Simulation summary

rhombohedral Mg5O6Zn in R32, indium at the zinc position, 1 out of 4 / MACE-MPA-0 (machine-learned potential) / substitution energy 0.8 eV